Calculated properties

Crystal, Symmetry, System, expt., Method, Result
AgInTe2, P-4m2, at 1.5 GPa, "AgInTe2 (chalcopyrite, I-42d) at ambient pressure: density = 6.05 g/cm³ (298 K)", PBE, lattice constant a 4.536 Å; lattice constant c 6.509 Å; density 5.925 g/cm³; mean distance to the nearest neighbour 2.774 Å; shortest distance from In to its first shell of neighbours 2.828 Å; longest distance from In to its first shell of neighbours 2.828 Å
AlGaMgO4, R3m, at 9 GPa, -, PBEsol, lattice constant a 3.104 Å; lattice constant c 24.86 Å; density 4.443 g/cm³; mean distance to the nearest neighbour 1.898 Å; shortest distance from Al to its first shell of neighbours 2.000 Å; longest distance from Al to its first shell of neighbours 2.004 Å